DFT-PBE predicts that tetragonal O$_{2}$Zr has an ε$_{s}$ of 92.2. As measured, O2Zr (P42/nmc) has a static permittivity of 26 (tetragonal, ceramic, 298 K, at 100 kHz).